Simulation summary

ordered Sn0.2Si0.8C (space group P3m1, no. 156), point defect N_C (site 3 of 5), 1 in 15 by DFT-PBE => a 3.191 Å, lattice constant c 13.09 Å, average distance from the impurity site to the 4 nearest atoms 1.958 Å, change in cell volume per atom -0.598 %
TaMoS4 (space group P-6m2, no. 187), point defect In_Mo, 1 in 4 by PBE+D3(BJ) => a 3.297 Å, lattice constant c 11.95 Å, average distance from the impurity site to the 6 nearest atoms 2.574 Å, change in cell volume per atom 3.911 %
FeNi2 (space group I4/mmm), (110) surface, 3.6 Å film by DFT-PBE => WF 4.70 eV
SiGeO4 (space group C2221) by DFT-PBEsol => maximum zone-centre vibrational frequency of the computational cell 1089 cm^-1, excess enthalpy over a mechanical mixture of P43212 SiO2 and P43212 GeO2 13.35 meV atom⁻¹
In4AlGaAs6 (space group Cm, no. 8) by DFT-PBEsol => bulk modulus 59 GPa
(010)-oriented Hf2TiCN2 surface (space group Imm2, no. 44), 9.0 Å film by DFT-r2SCAN => surface energy 1.62 J/m^2
FePd (space group P63/mmc), (10-10) surface, 9.3 Å film by r²SCAN+rVV10 => density of electronic states g(E) within roughly 0.2 eV on either side of the Fermi level 0.721 states/eV per atom, spin polarization P close to the Fermi level -64.09 %, highest spin moment of any atom 3.187 μ_B
Zr3Al, (0001) film, about 10 Å thick, with Hf for the outermost Zr by optB88-vdW => density of electronic states g(E) within roughly 0.2 eV on either side of the Fermi level 1.452 states/eV per atom
(0001)-oriented alpha-quartz silica surface (space group P3121, no. 152), 7.4 Å film by PBE+D3 (remark: doubtful: it includes the strain energy of another functional's geometry) => surface energy 2.24 J/m^2; vs expt.: SiO2 (quartz, P3121): mean surface energy 0.78 J/m² (powder)
α-cesium chloride (space group Pm-3m, no. 221), neutral point defect Vac_Cl, 32-atom cell by DFT-r2SCAN => net spin magnetisation per cell 1 μ_B, highest spin moment of any atom 0.008 μ_B
ordered Ge0.75Si0.25 (space group P3m1, no. 156), neutral point defect Vac_Ge (site 6 of 6), 32-atom cell, Ge-rich by DFT (LDA) (remark: doubtful) => defect formation enthalpy ΔH_f 2.37 eV
(0001)-oriented χ-WCo3 surface, 4.1 Å film by DFT-PBE => computed energy gap 0.00 eV
Mg2SnSiN4 (space group I-4), Al substituting for Sn, 1 in 4 by PET-OMat-S (machine-learned potential) => substitution energy E_sub -1.75 eV
GeSi2N4 (space group Pm, no. 6), point defect In_Ge (site 1 of 2), 1 in 4 by DFT-PBE (remark: doubtful) => substitution energy E_sub 3.26 eV
(001)-oriented germanium-III surface, 7.0 Å film, hydrogen-capped by PET-OMAD-S (machine-learned potential) => surface energy referenced to the bulk and molecular H2 0.432 J/m^2
TiPdSi2 (space group P21/m), (010) surface, 5.3 Å film by DFT-PBEsol => surface energy 1.59 J/m^2